(0001) face of wurtzite-structure ZnO after hydroxylation, carrying 5.6 OH bridges per nm², Zn atom (in CH3Zn; bonded to C, and to 2 O of the surface) of the adsorbed product of the step O-H* + ZnMe2 → O-ZnMe* + CH4, coverage 0.92 per nm²
functional: HSE06 ΔSCF on r2SCAN+rVV10 geometries
remark: its lab check passed, but had no case like this; the slab has an unscreened polarization field; the slab's own field lowers the top's lines by roughly 0.2 eV against the substrate's; its calibration, in a metal, may not carry over; the product may have lower forms
E$_{B}$(Zn 2p3/2) (adsorbate-free surface E$_{vac}$ = 0, calibrated to one experimental line): 1024.92 eV